Calculated properties

KLa₂TaS₄O₂ (space group P-1, triclinic) / DD-r2SCANH / computed Eg (direct): 2.976 eV
stannite Cu₂ZnGeTe₄ / LDA (remark: doubtful: it includes the strain energy of another functional's geometry) / enthalpy of formation: -0.1 eV/atom
LaLuCu₂O₂Te₂ (space group P4mm, tetragonal) / TASK (remark: doubtful) / average electron effective mass: 0.46 m₀
wurtzite CdSe (space group P63mc) / B3LYP / computed bandgap: 1.8 eV [experiment: band gap = 1.74 eV (300 K)]
V₂Al (space group Cmcm, orthorhombic), at 9 GPa / r2SCAN / d_max from V to its first coordination shell: 3.101 Å / change in cell volume: -4.793 %
Rh₂CdAu₃Zn₆ (space group I4mm, tetragonal) / PET-OMat-S (machine-learned potential) / bulk modulus B: 107 GPa
ScSn3C3N (space group Pm) / SevenNet-0 (machine-learned potential) / lowest optical phonon frequency at Γ (imaginary shown as negative): 91.77 cm^-1
YSbO₄ (space group I4₁/a, tetragonal) / PBEsol (remark: without LO-TO splitting) / highest phonon wavenumber at q = 0 (without LO–TO splitting): 705 cm^-1